shorted capacitor of tetragonal (P4mm) PbTiO3 (001) on SrO-ended SrRuO3(001) and under SrO-ended SrVO3(001), 17 cation planes thick, ending in TiO2, cubic perovskite SrRuO3 and cubic perovskite SrVO3 strained to fit the film, abrupt single-domain model, polarized away from the top interface, reached by spontaneous reversal from the opposite polarity, planes counted from the interface that the polarization points away from
functional: r²SCAN+rVV10
remark: not checked against measurements
DOS(E_F) of cation plane 7: 2.4e-07 per eV per cation
DOS(E_F) of cation plane 8: 1.8e-06 per eV per cation
DOS(E_F) of cation plane 9: 2e-06 per eV per cation
DOS(E_F) of cation plane 10: 1.5e-05 per eV per cation
DOS(E_F) of cation plane 11: 7.3e-05 per eV per cation
DOS(E_F) of cation plane 12: 0.00014 per eV per cation

a shorted capacitor of wurtzite Al0.67Sc0.33N (0001) between Pt(111) electrodes, 8 cation planes thick, ordered alloy with zigzag chains of the rarer cation, fcc Pt strained to fit the film, abrupt single-domain model, with Ti in place of the metal of the electrode's first plane at its top interface, polarized away from the top interface, planes counted from the interface that the polarization points away from
functional: r²SCAN+rVV10
remark: not checked against measurements; an electrode reconstructed
DOS(E_F) of cation plane 7: 0.0091 per eV per cation
DOS(E_F) of cation plane 8: 0.021 per eV per cation

wurtzite-phase Al0.67Sc0.33N (0001) layer between two grounded Ti-terminated TiN (111) contacts, 8 cation planes thick, ordered alloy with zigzag chains of the rarer cation, rock-salt TiN strained to fit the film, single domain, with Al in place of the metal of the electrode's first plane at its top interface, polarized away from the top interface, planes counted from the interface that the polarization points away from
functional: r²SCAN+rVV10
remark: not checked against measurements; the electrode is strained by up to 5.6%; an interface reacted
DOS(E_F) of cation plane 7: 0.011 per eV per cation
DOS(E_F) of cation plane 8: 0.041 per eV per cation

ferroelectric o-phase (Pca21) ZrO2 (001) layer between two grounded Ti-terminated TiN (111) contacts, 8 cation planes thick, rock-salt TiN strained to fit the film, abrupt single-domain model, polarization counted from cubic fluorite, with 1/2 O removed and 1/2 N added for each outermost cation at its top interface, polarized away from the top interface, planes counted from the interface that the polarization points away from
functional: r²SCAN+rVV10
remark: not checked against measurements
DOS(E_F) of cation plane 7: 0.094 per eV per cation
DOS(E_F) of cation plane 8: 0.33 per eV per cation

WZ Zn0.67Mg0.33O(0001) between (0001)-oriented hafnium plates with no voltage across them, 8 cation planes thick, ordered alloy with zigzag chains of the rarer cation, hcp Hf strained to fit the film, single domain, planes counted from the interface that the polarization points away from
functional: r²SCAN+rVV10
remark: not checked against measurements; an interface reacted
DOS(E_F) of cation plane 7: 0.043 per eV per cation
DOS(E_F) of cation plane 8: 0.096 per eV per cation

wurtzite Al0.67Sc0.33N(0001) film sandwiched between two Ir(111) electrodes under short-circuit boundary conditions, 8 cation planes thick, ordered alloy with zigzag chains of the rarer cation, fcc Ir strained to fit the film, abrupt single-domain model, polarized from bottom to top, with one N moved from the film's outermost layer into the electrode at the bottom interface, one per 55 Å², neutral cell, planes counted from the interface that the polarization points away from
functional: r²SCAN+rVV10
remark: not checked against measurements
DOS(E_F) of cation plane 7: 0.0091 per eV per cation
DOS(E_F) of cation plane 8: 0.032 per eV per cation

wurtzite AlN(0001) film sandwiched between two Nb(111) electrodes under short-circuit boundary conditions, 8 cation planes thick, bcc Nb strained to fit the film, abrupt single-domain model, planes counted from the interface that the polarization points away from
functional: r²SCAN+rVV10
remark: not checked against measurements; an electrode reconstructed
DOS(E_F) of cation plane 7: 0.0033 per eV per cation
DOS(E_F) of cation plane 8: 0.019 per eV per cation

wurtzite GaN (0001) film sandwiched between short-circuited LaO-terminated LaNiO3(001) electrodes, 8 cation planes thick, cubic perovskite LaNiO3 strained to fit the film, single domain, planes counted from the interface that the polarization points away from
functional: r²SCAN+rVV10
remark: not checked against measurements; an electrode reconstructed; an interface reacted
DOS(E_F) of cation plane 7: 0.029 per eV per cation
DOS(E_F) of cation plane 8: 0.19 per eV per cation